1. single Sc atom on unsupported 1H-phase WSe2 monolayer with a W vacancy and three of the Se atoms bonded to it also missing, cut from the upper face, at its adsorption site for approach from above: r2SCAN+rVV10 (remark: this method missed its lab check) out-of-plane position relative to the sheet centre plane 0.48 Å
2. HfO2 on GaN(0001), O atom (bonded to 1 Ga at 1.97 Å and 2 Hf at 2.05 to 2.11 Å; 2.3 Å from the defect's centre; 1.0 Å into the amorphous HfO2 from the interface at the Ga face (0001) of GaN) at an O vacancy (charge +2; 2.5 Å into the amorphous HfO2 from the interface at the Ga face (0001) of GaN) in a stack: r2SCAN ΔSCF on HSE06 geometries (remark: atoms' shifts narrowly missed their lab check; one small model of the interface) O 1s core-level shift relative to the same atom in the defect-free structure 0.69 eV
3. amorphous In-Ga-Zn-O (In:Ga:Zn = 2:1:3), O atom (bonded to 3 In and 1 Zn; 3.07 Å from the defect) at an O vacancy (charge +2; the missing O was bonded to 2 In and 2 Zn; nearest metals Zn at 1.8 Å, In at 2.6 Å, Zn at 2.6 Å, In at 2.7 Å and In at 3.4 Å): r2SCAN (remark: such values missed their lab check; a learned potential made the glass; includes a lasting rearrangement of the glass) ¹⁷O C_Q -2.61 MHz, EFG asymmetry parameter η 0.72
4. F-transfer step from adsorbed PF3 to the Pt(111) surface, PF3* → PF2* + F*: r2SCAN+rVV10//rev-vdW-DF2 (remark: the same calculation in rev-vdW-DF2 missed its lab check) E_TS − E_IS, with the adsorbed reactant as initial state 1.40 eV, apparent activation energy relative to the gas-phase reactant -0.88 eV
5. hydroxylated m-HfO2(-111) surface (OH coverage: 2.3 nm⁻² terminal, 2.3 nm⁻² bridging), band of the torsion of OH bonded to Hf (mixed with the bend of OH bonded to Hf; motion of the slab's own bonds; one mode per cell) at the reacting site after the step O-H* + O-Hf(OH)3* → (O)2Hf(OH)2* + H2O (earlier: HfCl4 binds at O-H and loses Cl as HCl, then H2O replaces the grafted group's Cl with OH, releasing HCl (three times)), simulation cell of 1.3 nm²: rev-vdW-DF2 (remark: such values missed their lab check in r2SCAN+rVV10; the product may have lower forms; less sure, as it couples to atoms that were held) harmonic frequency 296 1/cm
6. reaction CH3C* → CH3* + C* on Al/Cu-terminated η2-CuAl(001) (axes b < c < a): harmonic transition-state theory on RPBE//rev-vdW-DF2 lg(k_fwd/s⁻¹) at 200 °C -6.4, lg(k_fwd/s⁻¹) at 300 °C -3.0, lg(k_fwd/s⁻¹) at 400 °C -0.7, log10(k_rev/s⁻¹) at 300 °C, per site at unit coverages -2.0
7. wurtzite BeO (P63mc), vacancy of Be, net spin 1 μB at charge -1 and 0 μB at charge -2: r2SCAN + one-dimensional multiphonon theory with HSE06 coupling (remark: the carrier changes its orbital on the way; from an extrapolated curve; other routes probably dominate; such values missed their lab check badly, and real capture can be far faster) hole-capture cross section of the -2 charge state at room temperature, direct multiphonon process 3e-17 cm²
8. fluorinated wurtzite ZnO(0001), with 5.6 bridging F per nm², Si atom (in C3H9Si; bonded to 3 C, and to F of the surface) of reacted SiMe3Cl (split into C3H9FSi (with F from the slab, with no bond to the surface) and Cl (on Zn)), adsorption density 0.92 nm⁻²: PBEsol ΔSCF on r2SCAN+rVV10 geometries (remark: not checked against measurements; the slab has an unscreened polarization field; other products may be lower) Si 2p3/2 binding energy shift relative to Si bonded to 3 C and one Cl in gas-phase SiMe3Cl 0.06 eV
9. Hf diffusion along the Σ5 (210)[001] symmetric tilt grain boundary in fcc Ir: r2SCAN (remark: this method missed its lab check) Hf_Ir–V_Ir pair migration barrier along [001] 2.45 eV, Hf_Ir–V_Ir pair migration barrier along [1-20] 3.01 eV, energy barrier for Hf interstitial or interstitialcy migration along [001] 2.55 eV
10. reaction Ru(chd)(CO)3* → Ru(cyclo[CH2CHCHCHCHCH])(CO)3* + H* on Ru(10-15) precovered with 11.8 H per nm², 1.69 nm² cell, chd: 1,3-cyclohexadiene: RPBE//rev-vdW-DF2 (remark: it binds differently on the clean surface) transition-state destabilization relative to the clean surface, both energies referenced to the gas (positive = less stable) 1.80 eV
11. one cadmium atom on an unsupported 1H-WS2 monolayer with two neighbouring sulfur vacancies on the upper side: rev-vdW-DF2 on r2SCAN+rVV10 geometries (remark: the same calculation in r2SCAN+rVV10 missed its lab check) binding energy at the most stable site, relative to the free atom (positive = bound) -0.11 eV, transition-state energy relative to the isolated atom, for passage through the sheet 5.71 eV, energy at the most stable site relative to an adatom on the pristine sheet 0.27 eV, energy of the penetration transition state referenced to the adatom on the pristine sheet 5.87 eV
12. rutile SnO2 (P42/mnm), interstitial vanadium diffusion, path: the lowest for long-range travel along one line, charge +4: HSE06 (remark: not checked against measurements) migration energy 0.60 eV, migration volume ΔV_m = ∂E_m/∂P 3.4 Å^3